First-principles data

* OH-terminated α-cristobalite SiO2(101) bearing 4.9 single Si–OH groups per square nanometer, N atom (in a molecule with no bond to the surface; bonded to H and 2 C; accepting an H bond from O, donating an H bond to O) of intact adsorbed HNEtMe, coverage 0.61 per nm²: r2SCAN ΔSCF on r2SCAN+rVV10 geometries (remark: its lab check passed, but had no case like this; at best metastable, as a reacted form is lower) N 1s BE (vs. E_vac of the adsorbate-free surface, one-point calibration to experiment) 405.43 eV
* β-Si3N4 (10-10) surface without adsorbates, surface N atom (bonded to 3 Si; 2.0 Å below the adsorbate-free surface's top heavy atom; N-Si 1.73 to 1.75 Å) beside intact adsorbed O3, coverage 0.76 per nm²: PBEsol ΔSCF on r2SCAN+rVV10 geometries (remark: its lab check passed, but had no case like this; a bond of the surface opens) N 1s BE (vs. E_vac of the adsorbate-free surface, one-point calibration to experiment) 403.26 eV, ΔBE(N 1s) vs. the substrate peak -0.40 eV
* pristine monoclinic HfO2(-111), N atom (in C6H4N3; bonded to N and C) of reacted benzotriazole (split into C6H4N3 (on Hf) and H (on O)), coverage 0.76 per nm²: PBEsol ΔSCF on r2SCAN+rVV10 geometries (remark: its lab check passed, but had no case like this; other products may be lower) N 1s BE (vs. E_vac of the adsorbate-free surface, one-point calibration to experiment) 404.24 eV
* a-InGaZnO4 functionalized with OH at 6.9 groups/nm², N atom (bonded to 2 C and Hf; N-C 1.45 Å, N-Hf 2.08 Å) of intact adsorbed Hf(NEtMe)4, coverage 0.43 per nm²: PBEsol ΔSCF on r2SCAN+rVV10 geometries (remark: its lab check passed, but had no case like this; one small patch, and a learned potential made the glass; the surface is metastable, as it has a lower form; at best metastable, as a reacted form is lower) N 1s BE (vs. E_vac of the adsorbate-free surface, one-point calibration to experiment) 402.37 eV
* pristine monoclinic ZrO2(-111), N atom (bonded to H, C and Si, and to Zr of the surface) of intact adsorbed SiH2(NHtBu)2, coverage 0.75 per nm²: r2SCAN ΔSCF on r2SCAN+rVV10 geometries (remark: its lab check passed, but had no case like this) N 1s BE (vs. E_vac of the adsorbate-free surface, one-point calibration to experiment) 403.56 eV
* TiN(111), with a full layer of NH in the places of the next N, surface N atom (bonded to 3 Ti, and to Ti of the adsorbate; level with the adsorbate-free surface's top heavy atom) beside the adsorbed product of the step N-Ti(NEtMe)3* + NH3 → N-Ti(NH2)(NEtMe)2* + HNEtMe (earlier: Ti(NEtMe)4 binds at N-H and loses NEtMe as HNEtMe), coverage 1.08 per nm²: PBEsol ΔSCF on r2SCAN+rVV10 geometries (remark: its lab check passed, but had no case like this; an idealized termination; the product may have lower forms) N 1s binding energy (referenced to the Fermi level, calibrated to one measured line) 396.15 eV, ΔBE(N 1s) vs. the substrate peak -1.29 eV